DFT results

At the r2SCAN level, a Ga atom (bonded to 4 O; 2.46 Å from the defect) at interstitial H (charge -1; as a hydroxyl; nearest metals Ga at 2.5 Å, Zn at 2.7 Å, In at 2.8 Å, In at 3.1 Å and In at 3.1 Å) in low-density amorphous InGaZnO<sub>4</sub> (4.75 g/cm³) (remark: not checked against measurements; a learned potential made the glass; metals trap two of the electrons, and in HSE06 such forms are almost never as stable as charge +1; includes a lasting rearrangement of the glass; without the cell's charged background, about 0.2 eV higher per unit of positive charge; with the core hole its sign may differ) shows an initial-state chemical shift of the Ga 1s binding energy from its mean in the defect-free film of 0.35 eV and an initial-state Ga 1s core-level shift (CLS) from the same atom's binding energy in the pristine structure of 0.32 eV.